bare TiN(100) surface, reaction Mo(NMe2)4 → C8H23MoN4* + H* (by C-H scission, on the surface's metal atoms; Mo(NMe2)4 = tetrakis(dimethylamido)molybdenum) at a full inhibitor layer of butanethiol (bound by BuSH → C4H9S* + ½ H2; 5.6 per nm²), A = 1.78 nm², P = 10 Pa by transition-state theory on optB88-vdW//r2SCAN+rVV10 (remark: not checked against measurements; from a constrained structure, not a true saddle; its electronic state is in doubt; the reference layer relaxed to a lower form; with estimated vibrations) -> activation energy for reaction out of the adsorbed state from the Arrhenius equation at 250 °C 6.39 eV, log10 of the first-order rate constant for reaction of the adsorbed species, in s⁻¹, at 250 °C -53.5, log10 of the probability of reaction per gas-surface collision at 250 °C -65.5
α-quartz silicon(IV) oxide in #154, C–Ge defect pair (C_{Si}–Ge_{Si}), charge +1, spin 1/2, about C1 symmetry, nucleus: Si with 4 O at 1.60 to 1.66 Å, 1.66 Å from the atom with the most spin by DD-PBE0 on HSE06 geometries -> net spin within the atom's Voronoi cell -0.003 electrons